First-principles data

Formula & Symmetry & System & Method & Result \\
\hline
cubic ruthenium aluminum germanide (Ru$_{2}$AlGe) & Fm$\bar{3}$m & - & RPA on RPBE's orbitals, for r2SCAN's lowest face & RPA surface energy 2.18 J m⁻² \\
wurtzite AsB & - & (11$\bar{2}$0) surface & DFT (r2SCAN) & specific surface energy 1.3 J m⁻² \\